DFT results

Within r2SCAN, Ir1 Ta1 Ti2 (space group No. 123) is found to have an E_f of -0.6 eV/atom.